Simulation summary

compound & symmetry & system & method & remark & result \\
\hline
rhombohedral lanthanum aluminium oxide & R-3c & complex formed by a Sr dopant on a La site and a Hf dopant on an Al site, energetically preferred configuration in each charge state & DD-r²SCAN & rough, as the host's stress is far from linear; not checked against measurements & pressure dependence of the (+2/+1) level above EV, d(ET − EV)/dP -8 meV/GPa; d[EC − ε(+2/+1)]/dP -1 meV/GPa \\
A-lanthanum sesquioxide & - & complex formed by the O vacancy and a Zr dopant on a La site, energetically preferred configuration in each charge state & hybrid DFT (HSE06) & an unsure charge correction; not checked against measurements & pressure dependence of the (+3/+2) level above EV, d(ET − EV)/dP -34 meV/GPa; d[EC − ε(+3/+2)]/dP 39 meV/GPa \\